Computed values

hexagonal GaBN2 (space group #187), under 2 GPa pressure; HSE06+D3; volume strain εV -8.101 %
trigonal NiPt2PdGe2 (space group #156), under 4.5 GPa pressure; r²SCAN; volume strain εV -2.618 %
trigonal W2TaS2Se4 (space group #156), under 2 GPa pressure; r2SCAN+D3(BJ); volume strain εV -3.914 %
rhombohedral In7Te10 (space group #155), under 4.5 GPa pressure; r²SCAN; volume strain εV -14.89 %
hexagonal Sn2InPd3 (space group #187), under 1 GPa pressure; r²SCAN; volume strain εV -0.864 %
tetragonal SO3 (space group #114), under 3 GPa pressure; r2SCAN+D3(BJ); volume strain εV -10.24 %
hexagonal MoSe2 (space group #187), under 1.5 GPa pressure; HSE06+D3; volume strain εV -3.834 %
Pb3Ti2O5F4 (space group I4/mmm), at 8 GPa; r²SCAN; volume strain εV -5.563 %
rhombohedral ordered CdS0.6Se0.2Te0.2 (space group #160), under 4 GPa pressure; r²SCAN; volume strain εV -4.807 %
tetragonal Ti2AlAuO6 (space group #123), under 12 GPa pressure; r²SCAN; volume strain εV -5.397 %
WPt5 (space group P4/mmm), at 8 GPa; r²SCAN; volume strain εV -2.664 %
trigonal MnBa3Sb2O6 (space group #164), under 3 GPa pressure; r²SCAN; volume strain εV -3.496 %
tetragonal Ga4Ni5Mn (space group #123), under 5 GPa pressure; r²SCAN; volume strain εV -2.738 %
rhombohedral Al3Co2Fe3 (space group #160), under 3 GPa pressure; GGA-PBEsol; volume strain εV -1.432 %
tetragonal SnHfO4 (space group #115), under 12 GPa pressure; r²SCAN; volume strain εV -5.561 %
tetragonal Hg3SeTe2 (space group #119), under 2 GPa pressure; GGA-PBEsol; volume strain εV -3.929 %
trigonal Mo2TiS8 (space group #164), under 2 GPa pressure; r2SCAN+D3(BJ); volume strain εV -6.810 %
C12H12CrO6 (space group R3), at 1 GPa; r2SCAN+D3(BJ) (remark: doubtful: two programs disagree under rVV10); volume strain εV -6.052 %
Zr6CrAs2 (space group P-62m), at 10 GPa; r²SCAN; volume strain εV -6.768 %
Ag2NiAu (space group P4/mmm), at 1.5 GPa; r²SCAN; volume strain εV -1.072 %
Ag2CuIn (space group P3m1), at 4 GPa; r²SCAN; volume strain εV -3.901 %
Sc6S2Se2Te5 (space group C2/m), at 1 GPa; HSE06+D3; volume strain εV -3.812 %
MnPd4CuGa2 (space group P4/mmm), at 6 GPa; GGA-PBEsol; volume strain εV -3.163 %
trigonal Mn2TiSe6 (space group #164), under 1 GPa pressure; r2SCAN+rVV10; volume strain εV -3.007 %
tetragonal Ni9Co2Fe (space group #123), under 8 GPa pressure; GGA-PBEsol; volume strain εV -3.167 %
tetragonal Cr2Ti3C2N3 (space group #107), under 12 GPa pressure; GGA-PBEsol; volume strain εV -3.960 %
rhombohedral SnSr2I6 (space group #166), under 1 GPa pressure; HSE06+D3; volume strain εV -8.058 %
trigonal ordered TiW0.5Mo0.5Co4 (space group #156), under 1.5 GPa pressure; GGA-PBEsol; volume strain εV -0.603 %
rhombohedral COS (space group #160), under 3 GPa pressure; HSE06+D3; volume strain εV -23.81 %
rhombohedral TiSrH4 (space group #166), under 6 GPa pressure; r²SCAN; volume strain εV -7.183 %
rhombohedral ordered Ge0.8Si0.2C (space group #160), under 8 GPa pressure; r2SCAN+rVV10; volume strain εV -9.167 %
Ba2Cu2BiAs (space group P-6m2), at 0.5 GPa; r²SCAN; volume strain εV -0.997 %